Calculated properties

Compound & Case & Theory & r(O–H) for the most positive H [angstrom] & E$_{ZPE}$ [kJ/mol] & CN(Fe) \\
\hline
[Fe(CN)$_{2}$(H$_{2}$O)$_{4}$] species in an aqueous medium & octahedral, quintet, ligand bound by 2 C; ligand, in any protonation state: cyanide & B3LYP-D4/C-PCM with no outer waters & 0.971 & 290.5 & 6 \\